Calculated properties

| formula | symmetry | case | method | formation energy with Fermi level in mid gap [eV] |
|---|---|---|---|---|
| Zn2SnSe4 | I-4 | Se-site vacancy, in the growth that favours it most | r²SCAN+rVV10 with HSE06 band edges | 1.59 |
| sillimanite (Al2SiO5) | Pnma | Al-site Ti, site 4c at 0.15 0.25 0.36, in the growth that favours it most | r²SCAN with HSE06 band edges | 0.42 |